MnFe2CrO6 [P1]
functional: r²SCAN+U
bulk modulus: 209 GPa

Ti3Be2Ge2 [Immm]
functional: DFT (r2SCAN)
bulk modulus: 135 GPa

NaFePtO4 [P21/c]
functional: r²SCAN+U
bulk modulus: 157 GPa

CsW3Br3Cl4 [R3]
functional: DFT (r2SCAN)
bulk modulus: 7 GPa